{"formula": "bixbyite In2O3", "sg": "Ia-3", "case": "Mo on In's site next to Zn on In's site, in its lowest form at each charge", "xc": "r²SCAN", "remark": "not checked against measurements", "defect relaxation volume in charge state +2 at E_F = E_VBM [Å^3]": -4.3, "defect relaxation volume in charge state +2 at E_F = E_CBM [Å^3]": 6.5, "(dE_f/dε_∥)_min over orientations, (001) biaxial strain, tension positive, q = +2, E_F = E_VBM [meV/%]": 16, "(dE_f/dε_∥)_max over orientations, (001) biaxial strain, tension positive, q = +2, E_F = E_VBM [meV/%]": 71, "strain derivative of the defect formation energy for uniaxial stress along [110] (tensile strain positive), charge state +2, E_F at the VBM, minimum over defect orientations [meV/%]": -14, "strain coefficient of the formation energy (tension positive) for uniaxial loading along [110] with free lateral relaxation, most positive over orientations, charge +2, Fermi level at E_V [meV/%]": 32}
{"formula": "bcc Fe", "sg": "Im3̄m", "case": "Ta_Fe", "xc": "RPBE", "remark": "this method missed its lab check", "V_rel [Å^3]": 8.1, "strain derivative of the formation energy under tensile biaxial strain in the (110) plane [meV/%]": -100, "strain coefficient of the formation energy for uniaxial stress along [100], tension positive [meV/%]": -27}
{"formula": "zinc-blende CdTe", "sg": "F-43m", "case": "W on Cd's site, in its lowest form at each charge", "xc": "r²SCAN", "remark": "not checked against measurements", "defect relaxation volume in charge state +2 at E_F = E_VBM [Å^3]": 6.2, "defect relaxation volume in charge state +2 at E_F = E_CBM [Å^3]": 31.7, "rate of change of the formation energy with equibiaxial tensile strain in (001), charge +2, Fermi level at the top of the valence band [meV/%]": -10, "dE^f/dε under [110] uniaxial tension, charge state +2, E_F = E_V [meV/%]": -5}
{"formula": "zinc-blende InP", "sg": "F-43m", "case": "Nb on In's site, in its lowest form at each charge", "xc": "r²SCAN", "defect relaxation volume in charge state +1 at E_F = E_VBM [Å^3]": -2.4, "defect relaxation volume in charge state +1 at E_F = E_CBM [Å^3]": 11.3, "(dE_f/dε_∥)_min over orientations, (001) biaxial strain, tension positive, q = +1, E_F = E_VBM [meV/%]": 4, "(dE_f/dε_∥)_max over orientations, (001) biaxial strain, tension positive, q = +1, E_F = E_VBM [meV/%]": 21, "strain derivative of the defect formation energy for uniaxial stress along [110] (tensile strain positive), charge state +1, E_F at the VBM, minimum over defect orientations [meV/%]": 2, "strain coefficient of the formation energy (tension positive) for uniaxial loading along [110] with free lateral relaxation, most positive over orientations, charge +1, Fermi level at E_V [meV/%]": 11}
{"formula": "C-type Y₂O₃", "case": "Ca_Y-Zr_Y pair, in its lowest form at each charge", "xc": "r²SCAN", "remark": "not checked against measurements", "defect relaxation volume for q = 0 [Å^3]": -5.3, "min. slope of formation energy vs. (001) biaxial tensile strain across orientational variants of the defect, charge 0 [meV/%]": 43, "maximum dE_f/dε over defect orientations for biaxial tensile strain in the (001) plane, charge state 0 [meV/%]": 57, "strain sensitivity of the defect formation energy under [110] uniaxial tensile stress, signed minimum over orientations (q = 0) [meV/%]": 3, "dE_f/dε for uniaxial stress ∥ [110] (ε > 0 in tension, q = 0, max. over orientations) [meV/%]": 35}
{"formula": "wurtzite ZnO", "case": "N_O-Sn_Zn pair, in its lowest form at each charge", "xc": "HSE06", "remark": "not checked against measurements", "defect relaxation volume in charge state +1 at E_F = E_VBM [Å^3]": 9.2, "defect relaxation volume in charge state +1 at E_F = E_CBM [Å^3]": 11.8, "rate of change of the formation energy with equibiaxial tensile strain in (001), charge +1, Fermi level at the top of the valence band [meV/%]": -110, "strain derivative of the defect formation energy for uniaxial stress along [100] (tensile strain positive), charge state +1, E_F at the VBM, minimum over defect orientations [meV/%]": -32, "strain coefficient of the formation energy (tension positive) for uniaxial loading along [100] with free lateral relaxation, most positive over orientations, charge +1, Fermi level at E_V [meV/%]": -29}
{"formula": "zinc-blende GaP", "sg": "F4̄3m", "case": "Mg_Ga, in its lowest form at each charge", "xc": "DD-r²SCAN", "remark": "not checked against measurements", "defect relaxation volume in charge state -1 at E_F = E_VBM [Å^3]": 7.1, "defect relaxation volume in charge state -1 at E_F = E_CBM [Å^3]": 9.9, "rate of change of the formation energy with equibiaxial tensile strain in (001), charge -1, Fermi level at the top of the valence band [meV/%]": -46, "dE^f/dε under [110] uniaxial tension, charge state -1, E_F = E_V [meV/%]": -23}
{"formula": "alpha-quartz SiO2", "sg": "P3221", "case": "Al on Si's site next to Zr on Si's site, in its lowest form at each charge", "xc": "r²SCAN", "remark": "the pair may not be bound; not checked against measurements", "defect relaxation volume in charge state -1 at E_F = E_VBM [Å^3]": 29.7, "defect relaxation volume in charge state -1 at E_F = E_CBM [Å^3]": 14.8, "rate of change of the formation energy with equibiaxial tensile strain in (001), charge -1, Fermi level at the top of the valence band [meV/%]": -133, "strain derivative of the defect formation energy for uniaxial stress along [100] (tensile strain positive), charge state -1, E_F at the VBM, minimum over defect orientations [meV/%]": -86, "strain coefficient of the formation energy (tension positive) for uniaxial loading along [100] with free lateral relaxation, most positive over orientations, charge -1, Fermi level at E_V [meV/%]": -8}
{"formula": "4H-SiC", "sg": "P6₃mc", "case": "F_C-Ge_Si pair, in its lowest form at each charge", "xc": "HSE06", "remark": "not checked against measurements", "defect relaxation volume for q = 0 [Å^3]": 8.4, "slope of the defect formation energy versus biaxial strain in the (001) plane (tensile positive) for charge state 0 [meV/%]": -92, "strain sensitivity of the defect formation energy under [100] uniaxial tensile stress, signed minimum over orientations (q = 0) [meV/%]": -98, "dE_f/dε for uniaxial stress ∥ [100] (ε > 0 in tension, q = 0, max. over orientations) [meV/%]": 83}
{"formula": "monoclinic HfO₂", "case": "Mg_Hf-Liᵢ pair, in its lowest form at each charge", "xc": "r²SCAN", "remark": "not checked against measurements", "defect relaxation volume in charge state -1 at E_F = E_VBM [Å^3]": 2.9, "defect relaxation volume in charge state -1 at E_F = E_CBM [Å^3]": 2.0, "rate of change of the formation energy with equibiaxial tensile strain in (001), charge -1, Fermi level at the top of the valence band [meV/%]": -16, "dE^f/dε under [100] uniaxial tension, charge state -1, E_F = E_V [meV/%]": -66}
{"formula": "zircon-type HfSiO₄", "case": "Sᵢ, in the lowest form on its migration path", "xc": "HSE06", "remark": "not checked against measurements", "defect relaxation volume in charge state +2 at E_F = E_VBM [Å^3]": 11.6, "defect relaxation volume in charge state +2 at E_F = E_CBM [Å^3]": 19.5}
{"formula": "alpha-Al₂O₃", "sg": "R3̄c", "case": "F_O-Zn_Al pair, in its lowest form at each charge", "xc": "HSEsol", "remark": "not checked against measurements", "defect relaxation volume for q = 0 [Å^3]": 5.6, "slope of the defect formation energy versus biaxial strain in the (001) plane (tensile positive) for charge state 0 [meV/%]": -158, "strain sensitivity of the defect formation energy under [100] uniaxial tensile stress, signed minimum over orientations (q = 0) [meV/%]": -75, "dE_f/dε for uniaxial stress ∥ [100] (ε > 0 in tension, q = 0, max. over orientations) [meV/%]": -42}
{"formula": "cubic diamond (C)", "case": "Hf_C, in its lowest form at each charge", "xc": "DD-r²SCAN", "defect relaxation volume in charge state +1 at E_F = E_VBM [Å^3]": 15.7, "defect relaxation volume in charge state +1 at E_F = E_CBM [Å^3]": 16.5, "(dE_f/dε_∥)_min over orientations, (001) biaxial strain, tension positive, q = +1, E_F = E_VBM [meV/%]": -856, "(dE_f/dε_∥)_max over orientations, (001) biaxial strain, tension positive, q = +1, E_F = E_VBM [meV/%]": -800, "strain derivative of the defect formation energy for uniaxial stress along [110] (tensile strain positive), charge state +1, E_F at the VBM, minimum over defect orientations [meV/%]": -586, "strain coefficient of the formation energy (tension positive) for uniaxial loading along [110] with free lateral relaxation, most positive over orientations, charge +1, Fermi level at E_V [meV/%]": -261}
{"formula": "zircon (ZrSiO₄)", "case": "Inᵢ, in the lowest form on its migration path", "xc": "PBEsol", "remark": "not checked against measurements", "defect relaxation volume in charge state +1 at E_F = E_VBM [Å^3]": 17.9, "defect relaxation volume in charge state +1 at E_F = E_CBM [Å^3]": 22.0}
{"formula": "diamond cubic Si", "sg": "Fd-3m", "case": "Pt on Si's site next to Te on Si's site, in its lowest form at each charge", "xc": "r²SCAN", "defect relaxation volume in charge state +2 at E_F = E_VBM [Å^3]": 12.0, "defect relaxation volume in charge state +2 at E_F = E_CBM [Å^3]": 6.3, "rate of change of the formation energy with equibiaxial tensile strain in (001), charge +2, Fermi level at the top of the valence band [meV/%]": -92, "strain derivative of the defect formation energy for uniaxial stress along [110] (tensile strain positive), charge state +2, E_F at the VBM, minimum over defect orientations [meV/%]": -101, "strain coefficient of the formation energy (tension positive) for uniaxial loading along [110] with free lateral relaxation, most positive over orientations, charge +2, Fermi level at E_V [meV/%]": 15}
{"formula": "Ag", "sg": "Fm3̄m", "case": "Au substituting for Ag at the (111) coherent twin boundary", "xc": "r²SCAN (VASP)", "defect relaxation volume away from the fault, in the bulk-like region [Å^3]": -5.0}
{"formula": "Al₃Lu", "sg": "Pm3̄m", "case": "Nᵢ-Vac_Lu pair", "xc": "r²SCAN", "ΔV_rel, 216-site supercell [Å^3]": -6.3, "separation between the defect atom and its nearest Al neighbour [angstrom]": 1.97, "d(N–vac) [angstrom]": 1.95, "QTAIM charge of the N defect atom [e]": -2.70}
{"formula": "rhombohedral LaAlO3", "sg": "R-3c", "case": "Ca on La's site next to interstitial H, in its lowest form at each charge", "xc": "DD-r²SCAN", "remark": "rough, as the host's stress is far from linear; not checked against measurements", "defect relaxation volume in charge state +1 at E_F = E_VBM [Å^3]": 1.9, "defect relaxation volume in charge state +1 at E_F = E_CBM [Å^3]": 0.6}
{"formula": "CuAu-I ordered In₀.₅Ga₀.₅As", "case": "Re_Ga, an ordered alloy, in its lowest form at each charge", "xc": "r²SCAN", "remark": "not checked against measurements", "defect relaxation volume in charge state +1 at E_F = E_VBM [Å^3]": 1.0, "defect relaxation volume in charge state +1 at E_F = E_CBM [Å^3]": 16.4, "rate of change of the formation energy with equibiaxial tensile strain in (001), charge +1, Fermi level at the top of the valence band [meV/%]": -31, "strain derivative of the defect formation energy, dE_f/dε, for uniaxial tensile stress along [100] (tetragonal cell axes), q = +1, E_F at the VBM [meV/%]": -15}
{"formula": "cubic GaAs", "case": "Coᵢ, in its lowest form at each charge", "xc": "r²SCAN", "defect relaxation volume in charge state +1 at E_F = E_VBM [Å^3]": 6.7, "defect relaxation volume in charge state +1 at E_F = E_CBM [Å^3]": 24.4, "rate of change of the formation energy with equibiaxial tensile strain in (001), charge +1, Fermi level at the top of the valence band [meV/%]": -34, "dE^f/dε under [110] uniaxial tension, charge state +1, E_F = E_V [meV/%]": -17}
{"formula": "Pt", "sg": "Fm3̄m", "case": "helium interstitial migration, at the highest saddle for diffusion in three dimensions, He next to 4 Pt", "xc": "r²SCAN", "remark": "run without spin, though r2SCAN would give the crystal moments; rough, from a coarse k-mesh", "V_rel [Å^3]": 10.0}
{"formula": "diamond-cubic Ge", "sg": "Fd-3m", "case": "C on Ge's site next to a vacancy of Ge, in its lowest form at each charge", "xc": "DD-r²SCAN", "defect relaxation volume in charge state -2 at E_F = E_VBM [Å^3]": -31.3, "defect relaxation volume in charge state -2 at E_F = E_CBM [Å^3]": -46.8, "(dE_f/dε_∥)_min over orientations, (001) biaxial strain, tension positive, q = -2, E_F = E_VBM [meV/%]": 165, "(dE_f/dε_∥)_max over orientations, (001) biaxial strain, tension positive, q = -2, E_F = E_VBM [meV/%]": 233, "strain derivative of the defect formation energy for uniaxial stress along [110] (tensile strain positive), charge state -2, E_F at the VBM, minimum over defect orientations [meV/%]": 49, "strain coefficient of the formation energy (tension positive) for uniaxial loading along [110] with free lateral relaxation, most positive over orientations, charge -2, Fermi level at E_V [meV/%]": 180}
{"formula": "rutile SnO₂", "case": "Ir_Sn, in its lowest form at each charge", "xc": "r²SCAN", "remark": "not checked against measurements", "defect relaxation volume for q = 0 [Å^3]": -3.6}
{"formula": "Si2N2O", "sg": "Cmc21", "case": "interstitial Cr, in the lowest form on its migration path", "xc": "HSE06", "remark": "not checked against measurements", "defect relaxation volume in charge state +1 at E_F = E_VBM [Å^3]": -1.8, "defect relaxation volume in charge state +1 at E_F = E_CBM [Å^3]": 7.4}